Calculated properties

Ru(0001)-p(2×2)-O (θ = 1/4, hcp sites), surface Ru atom (bonded to 9 Ru, and to O of the adsorbate; 1.1 Å below the adsorbate-free surface's top heavy atom; one of 2 alike) beside intact adsorbed Hf(OtBu)4, areal coverage of 0.57 per square nanometer by PBEsol ΔSCF on r²SCAN+rVV10 geometries (remark: its lab check passed, but had no case like this; a bond of the surface opens) => BE(Ru 3d5/2) relative to the Fermi edge with single-line experimental calibration 279.70 eV, ruthenium 3d5/2 core-electron binding energy shift (ΔCEBE) from the same level in the substrate -0.30 eV